Computed values

According to PET-OMat-S (machine-learned potential), Rh₃SnTa₁₂ (space group Fm-3) has a lowest q = 0 optical phonon frequency ν_opt (minus sign if imaginary) of 77.93 cm-1.
According to DFT (r2SCAN), InPd₂Sr (space group R-3m) has an enthalpy of formation of -0.69 eV per atom.
According to HSE06+D3, C₅FeO₅ (space group C2/c) (at p = 2 GPa) has a computed band-gap energy of 4.77 eV.
According to DFT (r2SCAN), YHfSb (space group P4/nmm) has a mass density of 8.612 g/cm3, a ⟨dNN⟩ of 3.057 Å, a lattice parameter a of 4.288 Å, a c of 8.162 Å and a Hf-site bond length averaged over the 8 nearest neighbours of 3.030 Å.
At the DFT (r2SCAN) level, IrCo₇ (space group I4/mmm) shows an electronic density of states near the Fermi level (within about 0.2 eV) of 0.856 states/eV per atom, a spin polarization around the Fermi energy of -73.38 % and a max. atomic spin moment ms of 2.041 Bohr magnetons.
At the MACE-MPA-0 (machine-learned potential) level, V2W5 (space group C2/m) shows a bulk modulus of 322 GPa.
According to DFT (r2SCAN), Al₃ScB₂N₆ (space group P3m1) (at p = 10 GPa) has an effective mass of electrons of 0.97 mₑ.
At the DFT (r2SCAN) level, a two-dimensional structure of ScSb₃Se₄Te₂ (uniaxial strain of +1% in the sheet plane, transverse to the shortest primitive vector) shows a transverse in-plane strain ε_trans of -0.203 %.
At the r2SCAN+rVV10 level, Ge₂Bi₂S₅ (space group P-3m1) shows a hole eff. mass (directional harmonic avg.) of 0.360 mₑ and a 50th-percentile optical transition energy of 2.882 eV.
According to hybrid DFT (HSE06), CaFeSb2O6 (space group R3) has a max. atomic spin moment ms of 3.779 Bohr magnetons.
According to r2SCAN+rVV10, TaTe₂ (space group R3m) (at p = 6 GPa) has an electronic density of states near the Fermi level (within about 0.2 eV) of 0.786 states/eV per atom and a ⟨vF⟩ of 3.014 10⁵ m/s.
At the PET-OMat-S (machine-learned potential) level, CuNiCo₄ (space group P3m1) shows a mean atomic volume of 11.0 A^3/atom.
According to mTASK, C14H14Cl2N2OCd (space group P-1) has a computed band-gap energy of 2.75 eV.
According to v2-sregTM, ZnRh₃ (space group Imm2) (under biaxial strain of -0.75% in the (100) plane) has an electronic density of states near the Fermi level (within about 0.2 eV) of 0.693 states/eV per atom and a ⟨vF⟩ of 4.217 10⁵ m/s.
According to PET-MAD-S 1.6 (machine-learned potential), SnAl₂GaLa₂ (space group Ama2) has a mean atomic volume of 25.6 A^3/atom.
According to DFT-LDA, BaNiS2O8 (space group R-3) has an enthalpy of formation of -2.00 eV per atom.